The (110) surface of SrMg2Au intermetallic [#63] (4.1 Å thick film) was studied in BEEF-vdW (remark: doubtful: it includes the strain energy of another functional's geometry), where its specific surface energy equals 0.69 J/m^2.
Within PBEsol, ordered Rb0.5Na0.5HgBr3(11-20) [#148] (10.7 Å thick film) (remark: doubtful: the cells may differ in a second way, such as a distortion that only some of them made, so their differences needn't come from the stated change) is found to have an IP of 6.72 eV.
Within PBEsol, Zn2CdS2Te [#156] is found to have a ΔEf of -0.57 eV/atom.
Within SOGGA, the neutral V_Te defect (site 2 of 3) in ordered PtS0.8Se0.6Te0.6 [#156] (45 atoms per supercell) (remark: doubtful: the average over energy may be far from the value at the Fermi level itself, and can even change the other way) is found to have a DOS within ~0.4 eV of EF of 0.328 states/eV per atom.